First-principles data

We ran SCAN0 on Se substituting for F (Se_F) in BrF4K [#140] (1 out of 16) and found that its computed largest gap near E_F is 3.200 eV, its computed HOMO-LUMO energy gap ΔE_HL is 3.200 eV, its total magnetic moment per cell is 1 μB and its maximum site-projected spin moment is 0.556 μB.
We ran r²SCAN on Zr5Te4 [I4/m] and found that its density of states within about 0.4 eV of the Fermi energy is 0.626 states/eV per atom.
We ran PET-OMAD-S (machine-learned potential) on W substituting for Mo (3-fold site) in HfMoCN [P31m] (1 in 9) and found that its ΔE_sub is 0.16 eV.
When Cr substituting for Mo (Cr_Mo) in MoNiP [#62] (1 out of 8) is calculated with LDA (remark: doubtful: it includes the strain energy of another functional's geometry), the ΔE_sub is 0.37 eV.
When Hf substituting for Nb (Hf_Nb) (15-fold site) in Cu3Nb4 [#65] (1 out of 16) is calculated with PET-OMat-S (machine-learned potential), the ΔE_sub is -0.47 eV.
When O3W [#221] is calculated with PBEsol+SOC, the computed largest gap near E_F is 0.344 eV and the computed HOMO-LUMO energy gap ΔE_HL is 0.344 eV. Measurements on O3W (monoclinic) find a band gap of 2.6 eV (approximate value).
We ran HSE06 on Ga2TiZr2 [#127] and found that its atomic volume is 19.0 Å³ per atom.
When Br substituting for P (Br_P) in cubic AlP (doped with 12.5% bromine) is calculated with BEEF-vdW, the computed largest gap near E_F is 0.841 eV and the computed HOMO-LUMO energy gap ΔE_HL is 0.841 eV. In the lab, undoped AlP (F-43m) shows a band gap of 2.42 eV (298 K).
We ran LDA on Na substituting for vanadium (Na_V) in hexagonal B2V (1 out of 8) (remark: doubtful: it includes the strain energy of another functional's geometry) and found that its ΔE_sub is 3.71 eV.
We ran r²SCAN on AuNiSn4 [#14] and found that its density of states within about 0.4 eV of the Fermi energy is 0.400 states/eV per atom.
When CsO4OsRb [#82] is calculated with HSEsol+SOC, the computed bandgap energy is 2.59 eV.
We ran PET-OMat-S (machine-learned potential) on CoFe4Ir7 [#65] (remark: not the ground state) and found that its atomic volume is 13.3 Å³ per atom.